Computed values

Compound & Symmetry & Case & Method & Remark & Result \\
\hline
hexagonal ordered Ta0.25Nb0.75C & P-6m2 & - & PET-OMAD-S (machine-learned potential) & without LO-TO splitting & highest phonon wavenumber at q = 0 (without LO–TO splitting) 660 cm-1 \\
HgB2TiO6 & R-3 & +1.5% biaxial strain in the (0001) plane & PBEsol+U & - & calculated bandgap energy 2.18 eV \\
orthorhombic Zr3MoTi4Si8 & Pmm2 & - & PBE & - & volume 16.2 Å³ per atom \\
Mg2SnPCl3 & P4/mmm & - & PBE & - & volume 23.8 Å³ per atom \\